At the r²SCAN level, one impact of a neutral 25 eV Ar atom on Si₃N₄(0001) (β phase, OH coverage: 6.0 nm⁻², NH coverage: 6.0 nm⁻²) (incident along the normal, aimed at a point 0.1 Å from the highest Si atom, on a line that passes 0.96 Å from O 1.2 Å above the top and 1.84 Å from H 1.1 Å above the top, slab at 0 K, at the moment of the greatest force on the projectile) (remark: not checked against measurements; one trajectory, not a mean) shows a potential energy with respect to the substrate at rest and the projectile at infinite separation of 6.16 eV.

At the r2SCAN+rVV10 on r2SCAN geometries level, one impact of a neutral 50 eV Ar atom on MoS₂ monolayer (θi = 75° from the normal, impact parameters b1 = 1.18 Å and b2 = 0.63 Å (both top-layer S), Ts = 0 K, at F_max on the projectile) (remark: not checked against measurements; one trajectory, not a mean) shows a potential energy with respect to the substrate at rest and the projectile at infinite separation of 5.98 eV.

According to PBEsol on r2SCAN geometries, one impact of a neutral 50 eV Ar atom on freestanding monolayer h-BN (incident along the normal, aimed at a point 0.1 Å from the highest B atom, on a line that passes 0.10 Å from B at the top and 1.38 Å from N at the top, slab at 0 K, at the moment of the greatest force on the projectile) (remark: not checked against measurements; one trajectory, not a mean) has a potential energy with respect to the substrate at rest and the projectile at infinite separation of 20.73 eV.

At the r2SCAN+rVV10 on r2SCAN geometries level, one impact of a neutral 25 eV Ar atom on bare α-Al2O3(0001) (incident along the normal, on a line that passes 0.74 Å from O 0.1 Å below the top and 1.36 Å from Al at the top, slab at 0 K, at the moment of the greatest force on the projectile) (remark: not checked against measurements; one trajectory, not a mean) shows a potential energy with respect to the substrate at rest and the projectile at infinite separation of 10.83 eV.